Computed values

Formula & Symmetry & Theory & Result \\
\hline
RuSnNi$_2$O$_6$ & P2$_1$/m, no. 11 & r2SCAN+U+rVV10 & heat of formation -1.41 eV/atom \\
ReK$_2$Cl$_2$F$_4$ & R$\bar{3}$, no. 148 & r2SCAN & theoretical density 3.83 g cm⁻³; signed distance to the hull of all other phases (positive above) 39 meV per atom; atomisation energy per atom 4.04 eV/atom \\